Calculated properties

| Compound | Space group | Functional | Result |
|---|---|---|---|
| rhombohedral Mo$_{2}$Ru$_{4}$CuAl | R$\bar{3}$m, #166 | PBEsol | elastic constant C33 446.4 GPa; elastic constant C44 87.90 GPa; Poisson's ratio (Hill average) 0.345; longitudinal speed of sound in a polycrystal 6.211 km/s; transverse speed of sound in a polycrystal 3.019 km/s; elastic Debye temperature 422.4 K |
| trigonal Ca$_{2}$Ni$_{3}$CuSi$_{2}$ | P3m1, #156 | PBEsol | elastic constant C33 116.8 GPa; elastic constant C44 23.30 GPa; Poisson's ratio (Hill average) 0.276; longitudinal speed of sound in a polycrystal 5.541 km/s; transverse speed of sound in a polycrystal 3.081 km/s; elastic Debye temperature 399.8 K |
| trigonal MgCuAs | P3m1, #156 | PBEsol | elastic constant C33 92.70 GPa; elastic constant C44 7.03 GPa; Poisson's ratio (Hill average) 0.345 |
| Sc3Ni8In | P3m1 | PBEsol | elastic constant C33 275.5 GPa; elastic constant C44 49.15 GPa; Poisson's ratio (Hill average) 0.323 |
| tetragonal Hf$_{4}$PtPd | P4/mmm, #123 | PBEsol | elastic constant C33 183.8 GPa; elastic constant C44 86.38 GPa; Poisson's ratio (Hill average) 0.310 |
| GaAl4N5 | I4/m | PBEsol | elastic constant C33 429.9 GPa; elastic constant C44 287.7 GPa; Poisson's ratio (Hill average) 0.182; longitudinal speed of sound in a polycrystal 10.51 km/s; transverse speed of sound in a polycrystal 6.551 km/s; elastic Debye temperature 1053 K |
| tetragonal SrFeCoSi$_{2}$ | I$\bar{4}$m2, #119 | PBEsol | elastic constant C33 93.15 GPa; elastic constant C44 79.73 GPa; Poisson's ratio (Hill average) 0.181; longitudinal speed of sound in a polycrystal 5.801 km/s; transverse speed of sound in a polycrystal 3.619 km/s; elastic Debye temperature 470.5 K |
| trigonal HfP$_{2}$O$_{6}$F$_{2}$ | P$\bar{3}$m1, #164 | rVV10 | elastic constant C33 18.11 GPa; elastic constant C44 26.91 GPa; Poisson's ratio (Hill average) 0.192 |
| tetragonal LaScAl$_{2}$ | P4/mmm, #123 | HSE06 | elastic constant C33 111.1 GPa; elastic constant C44 65.46 GPa; Poisson's ratio (Hill average) 0.242 |
| tetragonal La$_{5}$AgIn$_{4}$ | P4/mmm, #123 | PBEsol | elastic constant C33 72.97 GPa; elastic constant C44 35.26 GPa; Poisson's ratio (Hill average) 0.338; longitudinal speed of sound in a polycrystal 3.186 km/s; transverse speed of sound in a polycrystal 1.576 km/s; elastic Debye temperature 172.1 K |
| tetragonal Cu$_{2}$ZnBr$_{4}$ | P$\bar{4}$2m, #111 | PBEsol | elastic constant C33 37.04 GPa; elastic constant C44 18.64 GPa; Poisson's ratio (Hill average) 0.317; longitudinal speed of sound in a polycrystal 2.963 km/s; transverse speed of sound in a polycrystal 1.534 km/s; elastic Debye temperature 176.1 K |
| Co2Se3 | R-3c | r2SCAN | elastic constant C33 161.2 GPa; elastic constant C44 86.57 GPa; Poisson's ratio (Hill average) 0.251; longitudinal speed of sound in a polycrystal 5.458 km/s; transverse speed of sound in a polycrystal 3.146 km/s; elastic Debye temperature 408.4 K |
| MgCdHg2Se4 | I-42m | PBEsol | elastic constant C33 59.69 GPa; elastic constant C44 21.27 GPa; Poisson's ratio (Hill average) 0.368 |
| tetragonal TiTa$_{5}$Ni$_{2}$ | P$\bar{4}$m2, #115 | r2SCAN | elastic constant C33 388.4 GPa; elastic constant C44 78.35 GPa; Poisson's ratio (Hill average) 0.286; longitudinal speed of sound in a polycrystal 4.945 km/s; transverse speed of sound in a polycrystal 2.709 km/s; elastic Debye temperature 357.1 K |
| tetragonal NaAlSe$_{2}$ | I$\bar{4}$2d, #122 | PBEsol | elastic constant C33 24.13 GPa; elastic constant C44 17.21 GPa; highest zone-centre vibration of the computed cell 378.1 cm⁻¹; Poisson's ratio (Hill average) 0.357; longitudinal speed of sound in a polycrystal 3.532 km/s; transverse speed of sound in a polycrystal 1.667 km/s |
| tetragonal Rb$_{2}$K$_{2}$OBr$_{2}$ | I4/mmm, #139 | LDA | elastic constant C33 42.56 GPa; elastic constant C44 4.03 GPa; Poisson's ratio (Hill average) 0.311; longitudinal speed of sound in a polycrystal 3.224 km/s; transverse speed of sound in a polycrystal 1.687 km/s; elastic Debye temperature 180.6 K |
| tetragonal Sr$_{2}$MgIn$_{2}$ | P4/mbm, #127 | PBEsol | elastic constant C33 49.55 GPa; elastic constant C44 22.30 GPa; Poisson's ratio (Hill average) 0.251; longitudinal speed of sound in a polycrystal 3.566 km/s; transverse speed of sound in a polycrystal 2.055 km/s; elastic Debye temperature 213.6 K |
| tetragonal RuPb$_{2}$ | I4/mcm, #140 | r2SCAN | elastic constant C33 150.9 GPa; elastic constant C44 39.57 GPa; Poisson's ratio (Hill average) 0.309; longitudinal speed of sound in a polycrystal 3.507 km/s; transverse speed of sound in a polycrystal 1.845 km/s; elastic Debye temperature 219.9 K |
| tetragonal ScTi$_{2}$PtN | I4/mcm, #140 | PBEsol | elastic constant C33 306.6 GPa; elastic constant C44 89.96 GPa; Poisson's ratio (Hill average) 0.284; longitudinal speed of sound in a polycrystal 6.228 km/s; transverse speed of sound in a polycrystal 3.423 km/s; elastic Debye temperature 469.8 K |
| rhombohedral VHf$_{2}$TaC$_{4}$ | R$\bar{3}$m, #166 | PBEsol | elastic constant C33 526.1 GPa; elastic constant C44 228.3 GPa; Poisson's ratio (Hill average) 0.207; longitudinal speed of sound in a polycrystal 6.848 km/s; transverse speed of sound in a polycrystal 4.161 km/s; elastic Debye temperature 615.8 K |
| LaIrSn3 | I4mm | PBEsol | elastic constant C33 140.2 GPa; elastic constant C44 14.63 GPa; Poisson's ratio (Hill average) 0.364; longitudinal speed of sound in a polycrystal 3.671 km/s; transverse speed of sound in a polycrystal 1.695 km/s; elastic Debye temperature 195.3 K |
| hexagonal Y$_{3}$NiGa$_{3}$Sn$_{2}$ | P$\bar{6}$2m, #189 | PBEsol | elastic constant C33 150.4 GPa; elastic constant C44 62.96 GPa; Poisson's ratio (Hill average) 0.280; longitudinal speed of sound in a polycrystal 4.365 km/s; transverse speed of sound in a polycrystal 2.412 km/s; elastic Debye temperature 290.4 K |
| trigonal Ti$_{3}$MoAl$_{2}$ | P$\bar{3}$m1, #164 | PBEsol | elastic constant C33 275.5 GPa; elastic constant C44 67.03 GPa; Poisson's ratio (Hill average) 0.294; longitudinal speed of sound in a polycrystal 6.794 km/s; transverse speed of sound in a polycrystal 3.671 km/s; elastic Debye temperature 487.9 K |
| rhombohedral Sc$_{5}$C | R$\bar{3}$m, #166 | PBEsol | elastic constant C33 122.0 GPa; elastic constant C44 19.29 GPa; Poisson's ratio (Hill average) 0.291; longitudinal speed of sound in a polycrystal 5.856 km/s; transverse speed of sound in a polycrystal 3.179 km/s; elastic Debye temperature 384.8 K |
| CoPdSi | P4/nmm | PBEsol | elastic constant C33 337.9 GPa; elastic constant C44 72.12 GPa; Poisson's ratio (Hill average) 0.346; longitudinal speed of sound in a polycrystal 5.991 km/s; transverse speed of sound in a polycrystal 2.907 km/s; elastic Debye temperature 420.6 K |
| tetragonal Sc$_{2}$AlN$_{3}$ | I4/mmm, #139 | HSE06 | elastic constant C33 409.8 GPa; elastic constant C44 202.6 GPa; Poisson's ratio (Hill average) 0.190; longitudinal speed of sound in a polycrystal 10.38 km/s; transverse speed of sound in a polycrystal 6.422 km/s; elastic Debye temperature 965.4 K |
| tetragonal Ti$_{2}$NbSb | P4/mmm, #123 | HSE06 | elastic constant C33 305.4 GPa; elastic constant C44 82.05 GPa; Poisson's ratio (Hill average) 0.266; longitudinal speed of sound in a polycrystal 5.944 km/s; transverse speed of sound in a polycrystal 3.358 km/s; elastic Debye temperature 425.4 K |